Calculated properties

## Zr2N2O [C2/m]
r2SCAN results
relative energy vs. the P21/m polymorph: -45.82 meV/atom